Computed values

## In2ClBr, sheet, +3% biaxial strain in its plane
HSE06@PBE results
remark: doubtful
electron affinity: 2.5 eV

## Pb3ZrTi2O9 [Pmm2]
GGA-PBEsol results
unit-cell edge length a: 3.958 Å
unit-cell edge length b: 11.77 Å
c-axis lattice parameter: 4.290 Å
density: 7.915 g cm⁻³
⟨d$_{NN}$⟩: 2.017 Å
shortest center-to-vertex distance in the Ti coordination polyhedron: 1.756 Å